Computed values

* bare W(110), reaction Mo(CO)6 → Mo(CO)5* + CO* at a full inhibitor layer of 1,2,4-triazole (bound by triazole → C2H3N3*; 2.7 per nm²), less one molecule per cell,, 1.48 nm² cell, gas at 10 Pa: transition-state theory on rev-vdW-DF2//r²SCAN+rVV10 (remark: not checked against measurements; an unconfirmed saddle; with estimated vibrations) Arrhenius Ea of the reaction from the adsorbed state at 250 °C 0.76 eV, base-10 logarithm of the unimolecular rate constant from the adsorbed state in s⁻¹ at 250 °C 5.8, log10(k_−1/s⁻¹) for the reverse step at 250 °C 11.9, lg(rf / s⁻¹) per site, reverse reaction excluded, T = 250 °C 4.1
* Al2O3 (amorphous, 7.2 surface F per nm²), reaction F* + MoOCl4 → Cl* + MoOFCl3, 1.11 nm² cell, gas at 10 Pa: transition-state theory on HSE06-D3(BJ)//r²SCAN+rVV10 (remark: r2SCAN+rVV10 missed its lab check on sticking probabilities; a lower path may exist; includes a rearrangement of the surface; one patch of a glass that a learned potential made; the slab has a lower form) Arrhenius Ea of the reaction from the adsorbed state at 250 °C 0.99 eV, base-10 logarithm of the unimolecular rate constant from the adsorbed state in s⁻¹ at 250 °C 2.2
* SiOCH model surface of methylated a-SiO2 (2.8 Si-CH3/nm², 1.4 OH/nm²), reaction O-H* + Hf(NO3)4 → O-Hf(NO3)3* + HNO3, 1.45 nm² cell, gas at 10 Pa: transition-state theory on r²SCAN+rVV10 (remark: this method missed its lab check on sticking probabilities; one patch of a glass that a learned potential made; the saddle covers only an earlier part of the step; the slab may have a lower form) Arrhenius Ea of the reaction from the adsorbed state at 250 °C 0.43 eV, log10 of the pre-exponential factor for the reaction from the adsorbed state in s⁻¹ at 250 °C 12.6, base-10 logarithm of the unimolecular rate constant from the adsorbed state in s⁻¹ at 250 °C 8.5, base-10 logarithm of the reactive sticking coefficient, 250 °C -1.5
* NH2/NH-terminated amorphous Si3N4 (4.3 NH2/nm², 4.3 NH/nm²), reaction N-H* + MoO2Cl2 → N-MoO2Cl* + HCl at a full inhibitor layer of CF3COOH (bound by CF3COOH + NH2* → C2O2F3* + NH3; 3.4 per nm²), less one molecule per cell,, 1.16 nm² cell, gas at 10 Pa: transition-state theory on r²SCAN+rVV10 (remark: not checked against measurements; its edge-sharing tetrahedra may be unusually reactive; one patch of a glass that a learned potential made; the slab has a lower form; with estimated vibrations) Arrhenius Ea of the reaction from the adsorbed state at 400 °C 1.14 eV, log10 of the pre-exponential factor for the reaction from the adsorbed state in s⁻¹ at 400 °C 13.2, base-10 logarithm of the unimolecular rate constant from the adsorbed state in s⁻¹ at 400 °C 4.7, log10(k_−1/s⁻¹) for the reverse step at 400 °C 12.9, base-10 logarithm of the reactive sticking coefficient, 400 °C -5.9
* a-HfO2 with a surface OH coverage of 6.7 per nm², reaction O-H* + HfCp2Me2 → O-Hf(C5H5)2Me* + CH4 (HfCp2Me2 = bis(cyclopentadienyl)dimethylhafnium) at a full inhibitor layer of trimethoxy(propyl)silane (bound by Si(nPr)(OMe)3 + H* → SiC5H13O2* + CH4O; 2.5 per nm²), 1.19 nm² cell, gas at 10 Pa: transition-state theory on ωB97M-V//r²SCAN+rVV10 (remark: not checked against measurements; from a constrained structure, not a true saddle; one patch of a glass that a learned potential made; with estimated vibrations) Arrhenius Ea of the reaction from the adsorbed state at 250 °C 3.90 eV, base-10 logarithm of the unimolecular rate constant from the adsorbed state in s⁻¹ at 250 °C -26.3, base-10 logarithm of the reactive sticking coefficient, 250 °C -37.6
* bare Ru(0001), reaction HfCp(NMe2)3 → C11H22HfN3* + H* (by C-H scission; HfCp(NMe2)3 = (cyclopentadienyl)tris(dimethylamido)hafnium) at a full inhibitor layer of CF3COOH (bound by CF3COOH → C2O2F3* + ½ H2; 6.3 per nm²), 1.57 nm² cell, gas at 10 Pa: transition-state theory on r²SCAN+rVV10 (remark: not checked against measurements; from a constrained structure, not a true saddle; the adsorbed precursor is ionized, so this holds only at about one per cell; the inhibitors move aside, over an unknown barrier; with estimated vibrations) Arrhenius Ea of the reaction from the adsorbed state at 250 °C 4.67 eV, log10 of the pre-exponential factor for the reaction from the adsorbed state in s⁻¹ at 250 °C 8.4, base-10 logarithm of the unimolecular rate constant from the adsorbed state in s⁻¹ at 250 °C -36.6
* bare TiN(100), reaction Ta(NMe2)5 → Ta(NMe2)4* + NMe2* (Ta(NMe2)5 = pentakis(dimethylamido)tantalum), 1.16 nm² cell, gas at 10 Pa: transition-state theory on r²SCAN+rVV10 (remark: this method missed its lab check on sticking probabilities; crowded by its periodic images) Arrhenius Ea of the reaction from the adsorbed state at 250 °C 1.26 eV, log10 of the pre-exponential factor for the reaction from the adsorbed state in s⁻¹ at 250 °C 14.9, base-10 logarithm of the unimolecular rate constant from the adsorbed state in s⁻¹ at 250 °C 2.8, log10(k_−1/s⁻¹) for the reverse step at 250 °C 2.9, lg(rf / s⁻¹) per site, reverse reaction excluded, T = 250 °C 1.1
* clean copper (111) surface, reaction [C5HF6O2]* + HfCl4 → Cl* + [C5HF6O2]HfCl3* at a full inhibitor layer of hexafluoroacetylacetone (enol) (bound by Hhfac → C5HO2F6* + ½ H2; 2.7 per nm²), 1.48 nm² cell, gas at 10 Pa: transition-state theory on rev-vdW-DF2//r²SCAN+rVV10 (remark: not checked against measurements; a higher saddle may lie on the way; from a constrained structure, not a true saddle; the top may be a constrained point on the way into the layer; with estimated vibrations) Arrhenius Ea of the reaction from the adsorbed state at 250 °C 0.69 eV, base-10 logarithm of the unimolecular rate constant from the adsorbed state in s⁻¹ at 250 °C 6.9, base-10 logarithm of the reactive sticking coefficient, 250 °C -7.7
* bare Mo(110), reaction butanal → C4H7O* + H* (by C-H scission), 1.12 nm² cell, gas at 10 Pa: transition-state theory on r²SCAN+rVV10 (remark: this method missed its lab check on sticking probabilities) Arrhenius Ea of the reaction from the adsorbed state at 250 °C 0.19 eV, log10 of the pre-exponential factor for the reaction from the adsorbed state in s⁻¹ at 250 °C 13.1, base-10 logarithm of the unimolecular rate constant from the adsorbed state in s⁻¹ at 250 °C 11.3, log10(k_−1/s⁻¹) for the reverse step at 250 °C 7.8, base-10 logarithm of the reactive sticking coefficient, 250 °C 0.0
* a-Ta2O5 with a surface OH coverage of 4.7 per nm², reaction pyridine → C5H5N(H)* (in which the surface's O-H bond parts, with what it took from the surface in brackets), 1.27 nm² cell, gas at 10 Pa: transition-state theory on rev-vdW-DF2//r²SCAN+rVV10 (remark: this method missed its lab check on sticking probabilities; from a constrained structure, not a true saddle; one patch of a glass that a learned potential made; the slab has a lower form; with estimated vibrations) Arrhenius Ea of the reaction from the adsorbed state at 250 °C 0.22 eV, base-10 logarithm of the unimolecular rate constant from the adsorbed state in s⁻¹ at 250 °C 10.3, lg(rf / s⁻¹) per site, reverse reaction excluded, T = 250 °C 4.4